Simulation summary

HSE06 on r2SCAN+rVV10 geometries predicts that 2H-MoSe2 (P63/mmc) with Cl on 2.08% of the Se sites (6.7×10²⁰ cm⁻³) (bulk layered crystal, periodic array of neutral dopants, at the undoped r2SCAN+rVV10 lattice, no spin-orbit coupling) (remark: not checked against measurements) has a computed band gap of the undoped host of 1.388 eV.